When the reaction Rh(hfac)(CO)2* + H* → Rh(CO)2* + Hhfac* on Rh(100) (Hhfac: hexafluoroacetylacetone (enol), hfac: hexafluoroacetylacetonate) is calculated with harmonic transition-state theory on optB88-vdW//rev-vdW-DF2 (remark: the same calculation in rev-vdW-DF2 missed its lab check on barriers), the log10 of the forward rate constant in s⁻¹ at 200 °C, per site at unit coverages is -1.8, the log10 of the forward rate constant in s⁻¹ at 300 °C, per site at unit coverages is 0.9, the log10 of the forward rate constant in s⁻¹ at 400 °C, per site at unit coverages is 2.9 and the log₁₀(k_−1/s⁻¹), reverse step, per site with θ = 1 for each reacting adsorbate, T = 300 °C is 2.7.
When the reaction Al(CH3CH(CH2)CH3)2(acac)* → Al(CH3CH(CH2)CH3)(acac)* + CH3CH(CH2)CH3* on Al/Cu-terminated θ-CuAl2(101) (acac: acetylacetonate) is calculated with harmonic transition-state theory on r2SCAN+rVV10//rev-vdW-DF2 (remark: the same calculation in rev-vdW-DF2 missed its lab check on barriers), the log₁₀ of the forward rate constant kf (s⁻¹) at 200 °C is 9.4, the log₁₀ of the forward rate constant kf (s⁻¹) at 300 °C is 10.0, the log₁₀ of the forward rate constant kf (s⁻¹) at 400 °C is 10.4, the log₁₀(k_−1/s⁻¹), reverse step, per site with θ = 1 for each reacting adsorbate, T = 300 °C is 1.5 and the log10 of the reactive uptake coefficient per gas-surface collision at T = 300 °C is -0.1.
We ran harmonic transition-state theory on optB88-vdW//rev-vdW-DF2 on Mo(NH3)P(PF3)* → MoP(PF3)* + NH3* on the Mo/N-terminated β-Mo2N(001) surface (remark: the same calculation in rev-vdW-DF2 missed its lab check on barriers) and found that its log₁₀ of the forward rate constant kf (s⁻¹) at 200 °C is 6.7, its log₁₀ of the forward rate constant kf (s⁻¹) at 300 °C is 8.0 and its log₁₀ of the forward rate constant kf (s⁻¹) at 400 °C is 8.8.
When the reaction Mo((CH3)3CN)2Cl2* → Mo(CH3C(CH2)(CH3)N)((CH3)3CN)Cl2* + H* on Mo(110) precovered with 11.4 Si per nm² (1.75 nm² cell) is calculated with harmonic transition-state theory on optB88-vdW//rev-vdW-DF2 (remark: the same calculation in rev-vdW-DF2 missed its lab check on clean surfaces' barriers; the surface itself rearranges; an adsorbed state may be short-lived; may be too fast, as any rise to the separated fragments isn't counted), the log₁₀ of the forward rate constant kf (s⁻¹) at 200 °C is -5.8, the log₁₀ of the forward rate constant kf (s⁻¹) at 300 °C is -2.6 and the log₁₀ of the forward rate constant kf (s⁻¹) at 400 °C is -0.4.
We ran harmonic transition-state theory on optB88-vdW//rev-vdW-DF2 on the reaction H2* → 2 H* on Al-terminated RuAl(100) precovered with 3.7 N(CH3)2 per nm² (1.07 nm² cell) (remark: the same calculation in rev-vdW-DF2 missed its lab check on clean surfaces' barriers; the layer rearranges into a lower form than its reference; the layer has a lower arrangement that the search missed; counts from the reactant's rearranged layer) and found that its log₁₀ of the forward rate constant kf (s⁻¹) at 200 °C is -0.2, its log₁₀ of the forward rate constant kf (s⁻¹) at 300 °C is 1.5 and its log₁₀ of the forward rate constant kf (s⁻¹) at 400 °C is 2.6.
When the reaction Ru(cymene)(tmm)* → Ru(tmm)* + cymene* on Ru(0001) precovered with 7.5 O per nm² (1.59 nm² cell, cymene: p-cymene, tmm: trimethylenemethane) is calculated with harmonic transition-state theory on rev-vdW-DF2 (remark: this method missed its lab check on clean surfaces' barriers; the path may rise further; only an estimate, as no saddle converged; may be too fast, as any rise to the separated fragments isn't counted), the log₁₀ of the forward rate constant kf (s⁻¹) at 200 °C is -4.5, the log₁₀ of the forward rate constant kf (s⁻¹) at 300 °C is -1.5 and the log₁₀ of the forward rate constant kf (s⁻¹) at 400 °C is 0.6.
We ran harmonic transition-state theory on rev-vdW-DF2 on the reaction Ni(dmap)* → Ni* + dmap* on Ni/Si-terminated NiSi(010) (axes b < a < c) (dmap: 1-dimethylamino-2-propoxide) (remark: this method missed its lab check on barriers) and found that its log₁₀ of the forward rate constant kf (s⁻¹) at 200 °C is 5.6, its log₁₀ of the forward rate constant kf (s⁻¹) at 300 °C is 6.9, its log₁₀ of the forward rate constant kf (s⁻¹) at 400 °C is 7.7 and its log₁₀(k_−1/s⁻¹), reverse step, per site with θ = 1 for each reacting adsorbate, T = 300 °C is 9.2.
We ran harmonic transition-state theory on optB88-vdW//rev-vdW-DF2 on the reaction Ir(hfac)(CO)2* + O* → Ir(hfac)(CO)* + CO2* on Ir(111) precovered with 5.0 O per nm² (1.61 nm² cell, hfac: hexafluoroacetylacetonate) (remark: the same calculation in rev-vdW-DF2 missed its lab check on clean surfaces' barriers; the barrier may be far too high, as the path may not begin at the reactant's lowest pose; the barrier may be too low, as DFT didn't follow the whole path; DFT didn't follow the whole path; may be too fast, as any rise to the separated fragments isn't counted) and found that its log10 of the forward rate constant in s⁻¹ at 200 °C, per site at unit coverages is -9.6, its log10 of the forward rate constant in s⁻¹ at 300 °C, per site at unit coverages is -5.7 and its log10 of the forward rate constant in s⁻¹ at 400 °C, per site at unit coverages is -2.9.
We ran harmonic transition-state theory on rev-vdW-DF2 on the bond scission of adsorbed CH3NH that gives CH3* and NH* on the Al-terminated (100) surface of NiAl (remark: this method missed its lab check on barriers) and found that its log₁₀ of the forward rate constant kf (s⁻¹) at 200 °C is -7.7, its log₁₀ of the forward rate constant kf (s⁻¹) at 300 °C is -3.9, its log₁₀ of the forward rate constant kf (s⁻¹) at 400 °C is -1.2 and its log₁₀(k_−1/s⁻¹), reverse step, per site with θ = 1 for each reacting adsorbate, T = 300 °C is -9.2.
When the reaction WO2Cl2* → WOCl2* + O* on Si-terminated tetragonal WSi2(112) precovered with 7.2 H per nm² (1.24 nm² cell) is calculated with harmonic transition-state theory on rev-vdW-DF2 (remark: this method missed its lab check on clean surfaces' barriers; the layer rearranges into a higher form than its reference, and a lower one may exist; may be too fast, as any rise to the separated fragments isn't counted), the log₁₀ of the forward rate constant kf (s⁻¹) at 200 °C is 2.0, the log₁₀ of the forward rate constant kf (s⁻¹) at 300 °C is 3.9 and the log₁₀ of the forward rate constant kf (s⁻¹) at 400 °C is 5.1.
We ran harmonic transition-state theory on RPBE//rev-vdW-DF2 on the reaction Al(N(CH3)2)2(Cp)* → Al(N(CH3)2)(Cp)* + N(CH3)2* on Al-terminated D023-ZrAl3(110) and found that its log₁₀ of the forward rate constant kf (s⁻¹) at 200 °C is 9.8, its log₁₀ of the forward rate constant kf (s⁻¹) at 300 °C is 10.5, its log₁₀ of the forward rate constant kf (s⁻¹) at 400 °C is 10.9, its log₁₀(k_−1/s⁻¹), reverse step, per site with θ = 1 for each reacting adsorbate, T = 300 °C is 1.6 and its log10 of the reactive uptake coefficient per gas-surface collision at T = 300 °C is -1.6.
We ran harmonic transition-state theory on optB88-vdW//rev-vdW-DF2 on the reaction ScI3* + Si* → ScI2* + SiI* on Sc/Si-terminated ScSi(010) (axes c < a < b) (remark: the same calculation in rev-vdW-DF2 missed its lab check on barriers; no saddle, and the path may rise further) and found that its log10 of the forward rate constant in s⁻¹ at 200 °C, per site at unit coverages is -6.1, its log10 of the forward rate constant in s⁻¹ at 300 °C, per site at unit coverages is -2.9, its log10 of the forward rate constant in s⁻¹ at 400 °C, per site at unit coverages is -0.6 and its log₁₀(k_−1/s⁻¹), reverse step, per site with θ = 1 for each reacting adsorbate, T = 300 °C is 9.6.
We ran harmonic transition-state theory on rev-vdW-DF2 on CH3CHCH2* → CH3CHCH* + H* on the Al-terminated Ni2Al3(10-11) surface (remark: this method missed its lab check on barriers) and found that its log₁₀ of the forward rate constant kf (s⁻¹) at 200 °C is 1.3, its log₁₀ of the forward rate constant kf (s⁻¹) at 300 °C is 3.4, its log₁₀ of the forward rate constant kf (s⁻¹) at 400 °C is 5.0, its log₁₀(k_−1/s⁻¹), reverse step, per site with θ = 1 for each reacting adsorbate, T = 300 °C is 5.7 and its log10 of the reactive uptake coefficient per gas-surface collision at T = 300 °C is -0.6.
When the reaction SiH3Cl* → SiH2Cl* + H* on Si-terminated tetragonal MoSi2(112) precovered with 1.8 C6H6 per nm² (1.65 nm² cell) is calculated with harmonic transition-state theory on r2SCAN+rVV10//rev-vdW-DF2 (remark: the same calculation in rev-vdW-DF2 missed its lab check on clean surfaces' barriers; DFT didn't follow the whole path), the log₁₀ of the forward rate constant kf (s⁻¹) at 200 °C is 8.1, the log₁₀ of the forward rate constant kf (s⁻¹) at 300 °C is 8.7, the log₁₀ of the forward rate constant kf (s⁻¹) at 400 °C is 9.1 and the log10 γ (reaction probability per gas-phase collision with the surface, no blocking by the layer, 300 °C) is -2.8.
When the reaction cyclo[CH2CH2CH2CH2CH2CH]* → cyclo[CH2CH2CH2CH2CHCH]* + H* on Si-terminated Mo5Si3(110) is calculated with harmonic transition-state theory on optB88-vdW//rev-vdW-DF2 (remark: the same calculation in rev-vdW-DF2 missed its lab check on barriers; the barrier may be too low, as DFT didn't follow the whole path), the log₁₀ of the forward rate constant kf (s⁻¹) at 200 °C is 1.7, the log₁₀ of the forward rate constant kf (s⁻¹) at 300 °C is 3.6, the log₁₀ of the forward rate constant kf (s⁻¹) at 400 °C is 5.0 and the log₁₀(k_−1/s⁻¹), reverse step, per site with θ = 1 for each reacting adsorbate, T = 300 °C is -0.2.
When the surface reaction SiFCH3(a) → SiCH3(a) + F(a) on the Si termination of HfSi(210) (unit cell axes b < c < a) is calculated with harmonic transition-state theory on optB88-vdW//rev-vdW-DF2 (remark: the same calculation in rev-vdW-DF2 missed its lab check on barriers), the log₁₀ of the forward rate constant kf (s⁻¹) at 200 °C is 11.4, the log₁₀ of the forward rate constant kf (s⁻¹) at 300 °C is 11.6, the log₁₀ of the forward rate constant kf (s⁻¹) at 400 °C is 11.8 and the log₁₀(k_−1/s⁻¹), reverse step, per site with θ = 1 for each reacting adsorbate, T = 300 °C is 11.6.